Compound & Case & Functional & Work function [eV] \\
\hline
Cu$_2$Pt & (001) thin film, approx. thickness 11 Å, Fe instead of the outermost Cu & r2SCAN & 4.84 \\
PPtRu & (110) thin film, approx. thickness 8 Å, Ir instead of the outermost Pt & v2-sregTM & 4.92 \\